Computed values

Crystal & Space group & Theory & Remark & Theoretical bandgap [eV] \\
\hline
monoclinic BiSbTe3 & Cm & PBEsol+D3(BJ) & doubtful: the gap is so narrow that the bands may be crossed or inverted & 0.0 \\